Computed values

Hg2SnS2Br2 [P2_1/c, no. 14] by r2SCAN+rVV10 => net spin moment 0.00 μ_B/atom
Li3Ni2SbO6 [C2/m], elements: metals by r2SCAN+U => lowest E_f (antisite pair) 0.44 eV
GaSnF5 [C2/c, no. 15] by DFT-HSE06 => calculated VBM–CBM gap 4.96 eV
Lu7Bi8RhO32 [C2, no. 5] by B3LYP => net spin moment 0.00 μ_B/atom
LiIn2I3 [Pnma] by DFT-r2SCAN => shear modulus 6 GPa, E 16 GPa
Sr3Ga3N5 [P-1] by r2SCAN+rVV10 => ρ 5.40 g/cm³, formation energy with respect to competing phases -1 meV per atom, cohesive energy 4.37 eV atom⁻¹; vs observed: density 5.322 g/cm³ (triclinic, calculated from X-ray cell)
AgCd2AlTe4 [I-42m, no. 121], substitutional Pd impurity at the Al site by r2SCAN+rVV10, against HSE06's band edges => depth of the donor charge transition level from the CBM 1.51 eV, acceptor CTL w.r.t. VBM 0.81 eV, deepest defect energy level (above the VBM or below the CBM, whichever is closer) 0.81 eV
CoMnAs2O6 [C2/c, no. 15] by r2SCAN+U (remark: the magnetic order is undecided) => maximum local moment m_max 2.69 Bohr magnetons, magnetic polarization J 0.56 T, min(E_non-FM) − EFM 0.0 meV per magnetic atom
Mg3Au2Sn [P4/mmm, no. 123], neutral vacancy on the Mg sublattice by DFT-r2SCAN => vacancy-induced Δμ_tot 0.00 Bohr magnetons
Ta8Ir(3-1-21) surface [R-3, no. 148] by DFT-r2SCAN => vacuum work function 3.81 eV
HfZr2O(001) surface [Pnna, no. 52] by DFT-r2SCAN => surface energy 1.97 J/m²
LiYGe [P-62m, no. 189] by DFT-PBEsol => mean energy for a set of vacant lattice sites 2.08 eV